crystal & space group & case & functional & remark & result \\
\hline
PdAgGa2 & P4/mmm & - & r2SCAN+SOC & - & formation energy -0.22 eV per atom \\
monoclinic BaTa$_{2}$S$_{6}$ & C2/m & -1% isotropic strain within the (100) plane & PBEsol & doubtful & electron effective mass 0.87 electron masses \\
Zr2ScFe2Cu & I4mm & +1.2% biaxial strain in the (110) plane & GAM & - & density of states within about 0.4 eV of the Fermi level 0.819 states/eV per atom \\
cubic Y$_{6}$In$_{2}$N & Fm$\bar{3}$m & - & v2-sregTM & - & calculated band gap 0.00 eV \\
Li7Ag2 & P-31m & - & MACE-MPA-0 (machine-learned potential) & - & elastic constant C44 8.31 GPa; Poisson's ratio (Hill average) 0.357; longitudinal speed of sound in a polycrystal 3.682 km/s; transverse speed of sound in a polycrystal 1.736 km/s; elastic Debye temperature 222.9 K \\
cubic Mn$_{13}$Sn$_{3}$ & Pm$\bar{3}$m & - & PBEsol & doubtful & magnetic moment 1.23 μB per atom \\
W2Ir4CuNi & P4/nmm & -1.5% biaxial strain in the (001) plane & r2SCAN & - & lattice constant a 3.833 Å; lattice constant c 14.95 Å; density 19.03 g/cm³; mean distance to the nearest neighbour 2.675 Å; shortest distance from Ni to its first shell of neighbours 2.670 Å; longest distance from Ni to its first shell of neighbours 2.710 Å \\
Fe5Co3NiPd & Cm & - & PBEsol & - & magnetic moment 1.98 μB per atom \\
K2AlF6 & P-3m1 & - & r2SCAN & - & formation energy -3.09 eV per atom \\
CF2O3S2 & P3121 & - & rev-vdW-DF2 & - & volume 13.7 Å³ per atom \\
Co3Pt3Cu & Cm & +6.75% shear strain between [001] and [010] & PBEsol+DMFT & - & largest lasting moment of a d shell in the paramagnet 1.342 μB; largest instantaneous moment of a d shell 1.791 μB; mass enhancement of the quasiparticles 2.906 \\
lead diiodide & - & two-dimensional crystal, isotropic in-plane strain of +0.5% & rSCAN & - & calculated smallest direct gap 3.197 eV \\
orthorhombic GeH$_{2}$ClI & Pna2$_{1}$ & - & vdW-DF-cx & - & calculated smallest direct gap 3.502 eV \\
Sr2Al2Se5 & Ima2 & - & mBEEF & doubtful: it includes the strain energy of another functional's geometry & formation energy -1.45 eV per atom \\
orthorhombic RuRhCo & Pmm2 & - & LDA & - & magnetic moment 0.50 μB per atom \\
TiTcPtAl & F-43m & - & vdW-DF2 & - & lowest optical phonon at the zone centre (negative if imaginary) 180.7 cm⁻¹ \\